Computed values

At the DFT (r2SCAN) level, Au4Sr5Ba2 in C2/m, #12 shows a free-carrier plasma frequency of 2.10 eV, a Fermi-surface rms average of v_F of 3.38 ×10⁵ m/s, a resistivity–mean free path product (ρλ) of 40.8 ×10⁻¹⁶ Ω m², a lowest plasma frequency ω_p of 1.99 eV, a Drude plasma energy (maximum over directions) of 2.28 eV and a resistivity–mean free path product along the best axis of 35.2 ×10⁻¹⁶ Ω m².